Simulation summary

Ruddlesden-Popper Sr4Ti3O10 with 2 Ti replaced by Sn per 2 formula units, lowest arrangement found, stress-free, space group Cmce, the ideal Ruddlesden-Popper cell's axes a ≤ b by PBEsol on r²SCAN+rVV10 geometries (remark: not checked against measurements; the Ruddlesden-Popper cell can't hold tilts that may lower it; functionals give different space groups) => mean Born effective charge of Sr along a 2.44 e, mean Born effective charge of Sr along b 2.44 e, mean Born effective charge of Sr along c 2.68 e, mean Born effective charge of Ti along a 6.98 e, mean Born effective charge of Ti along b 6.98 e, mean Born effective charge of Ti along c 5.49 e